Computed values

formula & system & theory & remark & result \\
\hline
reaction Ir(cod)* → Ir* + cod* on Al/Ir-terminated IrAl(110) & cod: 1,5-cyclooctadiene & optB88-vdW//rev-vdW-DF2 & this method puts whole depositions too far uphill & reaction energy (each species adsorbed separately) 1.39 eV \\
CCCCC* fragmentation step giving CCC* + C2* on an Mo(110) slab & - & r2SCAN+rVV10//rev-vdW-DF2 & not checked against measurements & reaction energy (each species adsorbed separately) -0.92 eV \\
amorphous SiO2 surface bearing 4.1 OH groups per nm² & reaction [C4H9O3P]H* + MoF6 → [C4H9O3P]MoF5* + HF at a full inhibitor layer of butylphosphonic acid (bound by BuPO3H2 + OH* → PC4H10O3* + H2O; 3.4 per nm²), less one molecule per cell,, 1.45 nm² surface unit cell & HSE06-D3(BJ)//r2SCAN+rVV10 & not checked against measurements; one patch of a glass that a learned potential made; the separated products may be too high; the slab has a lower form & reaction energy (from the separated reactants to the separated products) 0.28 eV \\
Br loss from SiBrCH3* to give SiCH3* and Br* on the Si-terminated (210) facet of TiSi (axis convention b < c < a) & - & r2SCAN+rVV10//rev-vdW-DF2 & not checked against measurements & reaction energy (each species adsorbed separately) 0.19 eV \\
reaction Al(acac)(CH3)* → Al(acac)* + CH3* on Rh(111) & acac: acetylacetonate & RPBE//rev-vdW-DF2 & this method puts whole depositions too far uphill & reaction energy (each species adsorbed separately) -0.34 eV \\
the reaction SiI2CH2CHCH2* → CH2CHCH2* + SiI2* on Si-terminated MnP-type RhSi(011) (axes b < a < c) & - & optB88-vdW//rev-vdW-DF2 & not checked against measurements & reaction energy (each species adsorbed separately) -0.12 eV \\
silicon-rich amorphous SiN:H containing 13 at.% hydrogen (modeled as Si52N56H16) & reaction Si-H + H2O → Si-OH + H2 of one molecule with one Si-H bond, search over bonds of this kind, lowest result & r2SCAN on r2SCAN+rVV10 geometries & the same calculation in r2SCAN+rVV10 missed its lab check on reaction energies; the glass is a bond-switching model & reaction energy (from the free gas and the empty glass, with the by-product removed to the gas, negative if favourable) -1.26 eV \\
amorphous Ta2O5 surface bearing 4.7 OH groups per nm² & reaction Hf(NEtMe)4 → Hf(NEtMe)3* + NEtMe* (Hf(NEtMe)4 = tetrakis(ethylmethylamido)hafnium), 1.27 nm² surface unit cell & r2SCAN+rVV10 & not checked against measurements; one patch of a glass that a learned potential made; other bonds change too; the slab has a lower form & reaction energy (from the separated reactants to the adsorbed products, with the surface annealed) -1.82 eV \\
amorphous MoO3 with an OH density of 4.1 nm⁻², as a model of native Mo oxide & reaction Ru(C6H6)(chd) → Ru(C6H6)* + chd (Ru(C6H6)(chd) = (benzene)(1,3-cyclohexadiene)ruthenium), 1.46 nm² surface unit cell & r2SCAN+rVV10 & not checked against measurements; one patch of a glass that a learned potential made & reaction energy (from the separated reactants to the separated products) -0.65 eV \\
hydrogenated amorphous silicon (a-Si:H) containing 10% hydrogen (H12Si108 supercell) & reaction Si-Si + NH3 → Si-NH2 + H-Si of one molecule with one Si-Si bond, at one 2.48 Å bond picked for a low transition state, with the attacked Si bonded to 1 H and 3 Si, and the leaving Si to 4 Si at angles of 101°, 118° and 126° to the bond & r2SCAN on r2SCAN+rVV10 geometries & the same calculation in r2SCAN+rVV10 missed its lab check on reaction energies; a learned potential made the glass; some cells of the glass have a lower form & reaction energy (from the free gas and the empty glass, negative if favourable) -0.40 eV \\
elementary step CH2C(CH)N* + * → CHC(CH)N* + H* on CoSi2(111) with Si termination & - & r2SCAN+rVV10//rev-vdW-DF2 & not checked against measurements & reaction energy (each species adsorbed separately) 0.43 eV \\
β-Si3N4(0001) with 6.0 NH2 and 6.0 NH per nm² & etch step (*N)2(*NH)Zr(NH2) + HF(g) → (*N)2(*NH)ZrF + NH3(g) (HF replacing NH2; Zr in place of the reacting Si atom; the site also has a dative bond to *NH), 1.50 nm² cell & RPBE//r2SCAN+rVV10 & not checked against measurements & reaction energy (from the separated reactants to the separated products) -1.52 eV; reaction energy (from the separated reactants to the adsorbed products, before desorption) -1.58 eV; desorption energy of the gaseous product 0.06 eV \\